Calculated properties

rocksalt (RS) Al₀.₇₅Sc₀.₂₅N supercell with substitutional doping of 4.17 Ca per 100 cations and 4.17 O per 100 anions, no applied stress, one SQS realization with cell contents Al₃₄Sc₁₂Ca₂N₄₆O₂ by DFT-PBEsol (remark: the same calculation in r2SCAN+rVV10 missed its lab check) → energy difference from the wurtzite phase, E − E_wurtzite 102.8 meV per formula unit